Simulation summary

[LDA] ZrNiZnAl (space group P3̄m1, trigonal): ΔE_f = -0.49 eV per atom
[LDA] Ba₂NiSi₃ (space group Pmm2, orthorhombic): ΔE_f = -0.50 eV per atom
[PET-OMat-S (machine-learned potential)] Na₂SrPbI₆ (space group R3, rhombohedral): ΔE_f = -1.33 eV per atom
[r2SCAN+D3(BJ)-ATM] Al₄NP₂As (space group Pmm2, orthorhombic) (remark: doubtful: it includes the strain energy of another functional's geometry): ΔE_f = -0.70 eV per atom
[LDA] NbRhAl₂ (space group P4/mmm, tetragonal): ΔE_f = -0.68 eV per atom
[HSE06] SrHgF₄ (space group P4/nmm, tetragonal), (2,2) superlattice: ΔE_f = -2.79 eV per atom
[LDA] Al₃P₂As (space group Imm2, orthorhombic) (remark: doubtful: it includes the strain energy of another functional's geometry): ΔE_f = -0.56 eV per atom
[BLYP] Cs₂PbClI₂Br₃ (space group Fmm2, orthorhombic) (remark: doubtful: it includes the strain energy of another functional's geometry): ΔE_f = -1.10 eV per atom